Simulation summary

Calculations on the reaction N2* → 2 N* on Sc/Si-terminated ScSi(010) (axes c < a < b) with RPBE//rev-vdW-DF2 (remark: not checked against measurements) yield a ΔE<sub>rxn</sub> (species adsorbed separately) of -0.65 eV.
With r2SCAN + transition-state theory with a kT/h prefactor, we obtain for an O vacancy near the interface of orthorhombic Hf0.5Zr0.5O2(100) on amorphous SiO2 (1.8 Å into the amorphous SiO2 from interface 1, total charge 0, reaction: Si-Si + H2 → Si-H + H-Si) (remark: one path at one site in one model; not checked against measurements) a log10 k<sub>f</sub> (k<sub>f</sub> in s⁻¹, ZPE-corrected) at 125 °C of -16.9 and a log10 k<sub>f</sub> (k<sub>f</sub> in s⁻¹, ZPE-corrected) at 400 °C of -4.5.
Calculations on gaseous HfF4(OH2)⁻ (doublet, in loosely held pieces, anion of: aquatetrafluorohafnium) with ωB97X-D3(BJ) yield a d<sub>min</sub>(Hf–F) of 1.973 Å and a distance between the hafnium and oxygen atoms of 3.933 Å.
With r2SCAN+rVV10, we obtain for initially clean GaN(10-10) with 2.0 adsorbed HF molecules per nm² (0.99 nm² cell) a mean Bader charge per added fluorine atom bonded to 1 Ga of -0.77 e and a mean F-Ga bond length for added F bonded to 1 Ga of 1.778 Å.
Calculations on cyclo[CH(SiH<sub>3</sub>)CHCHCHCH]/CoSi<sub>2</sub>(111) adsorption system (Si-terminated surface) with rev-vdW-DF2 (remark: this method missed its lab check) yield a chemisorption or physisorption energy (negative if bound) of -0.79 eV and a formation energy relative to SiH<sub>4</sub>(g), CH<sub>4</sub>(g) and H<sub>2</sub>(g) of 5.20 eV.
With HSE06, we obtain for a Pb<sub>Si</sub> center in α-quartz SiO<sub>2</sub> (net spin 0 μB at charge 0 and 1 μB at charge -1) (remark: such energies were too low in their lab check) an E<sub>em</sub>^vert (e⁻ capture, initial q = 0) of 1.75 eV, a vertical photoionisation energy for electron release from charge state -1 of 4.61 eV, a vertical emission energy for radiative hole capture at charge state -1 of 3.21 eV and a vertical absorption energy for exciting a valence band electron to the defect at charge 0 of 6.07 eV.
With RPBE//rev-vdW-DF2, we obtain for atomic H adsorbed on Al-terminated θ-CuAl2(001) precovered with 2.7 (Cp) per nm² (1.83 nm² cell) (remark: the same calculation in rev-vdW-DF2 missed its lab check on clean surfaces) a formation energy with H<sub>2</sub>(g) as the reference state of 0.13 eV.
Calculations on the gas-phase electron-impact dissociative ionization GaOF + e⁻ → O⁺ + GaF + 2e⁻ with r2SCAN-D4//ωB97X-D3(BJ) (remark: not checked against measurements) yield a thermochemical threshold at 0 K of 16.68 eV.